First-principles data

ThSnI₆ (P3̄1c) by r²SCAN+rVV10 -> Th root mean square displacement (1D RMSD) at 298 K 0.133 Å, Sn root mean square displacement (1D RMSD) at 298 K 0.162 Å, I root mean square displacement (1D RMSD) at 298 K 0.178 Å
Sr₂Cu₂S₃ (C2/m) by DFT-r2SCAN -> max. phonon frequency 322 cm⁻¹, highest LO phonon frequency at Γ 318 cm⁻¹, ⟨ωph⟩ 165 cm⁻¹, ΘD from the first moment of the phonon DOS 316 K, largest gap in the phonon spectrum 11 cm⁻¹, zero-point energy correction 30.7 meV/atom
cesium trivanadate (CsV₃O₈) (P2₁/m), calculated at 600 K by DFT-r2SCAN -> median group velocity of heat-carrying phonons along the direction of lowest thermal conductivity 1.4 km s⁻¹, median phonon lifetime (heat-carrying modes, minimum-κ direction) 5.0 ps
RbV(SO₄)₂ (R3̄), calculated at 600 K by r²SCAN+U -> cutoff frequency for 50% of the phonon heat transport 71 cm⁻¹, cutoff frequency for 90% of the phonon heat transport 415 cm⁻¹